Computed values

gaseous BS, name: boron monosulfide by ωB97M-V//ωB97X-D3(BJ) (remark: not checked against measurements) -> vertical ionization energy 11.22 eV, adiabatic ionization energy 11.05 eV, vertical electron affinity 2.30 eV, anion vertical detachment energy 2.51 eV